Simulation summary

According to rMS-RPBEl, Mg-site Rh (RhMg) in wurtzite MgTe (site fraction 1/18) has a total magnetic moment per cell of 3.001 Bohr magnetons and a maximum spin magnetic moment on a single atom of 1.669 Bohr magnetons.